| Formula | Symmetry | System | Theory | Calculated direct band gap [eV] |
|---|---|---|---|---|
| TiSi2O6 | C222 | -2.25% (100) biaxial strain | HSEsol | 6.143 |